When tetragonal Cd2Zr2Zn (I4/mmm, #139) is calculated with GGA-PBEsol, the minimum optical phonon frequency ω_min at the Γ point (imaginary modes negative) is 76.37 cm⁻¹, the 300 K lattice-scattering resistivity in the basal plane is 18.40 μΩ cm, the c-axis electron-phonon resistivity at 300 K is 61.00 μΩ cm, the electron-phonon coupling constant λ is 0.393 and the electron mean free path at 300 K is 6.812 nm.
When monoclinic Sr2As2O2Se3 (C2/m, #12) is calculated with r²SCAN, the calculated density is 4.918 g/cc, the mean distance to the closest neighbouring atom is 2.245 angstrom, the lattice constant a is 13.27 angstrom, the unit cell dimension b is 3.914 angstrom, the lattice constant c is 9.430 angstrom and the conventional-cell β is 125.0 deg.
We ran GGA-PBEsol on cubic Hf3Rh (Fm-3m, #225) and found that its compression modulus is 143 GPa.
We ran r²SCAN on tetragonal LaPtGe3 (I4mm, #107) (+3% [001] uniaxial strain) and found that its mean transverse strain ε_trans is -0.884 %.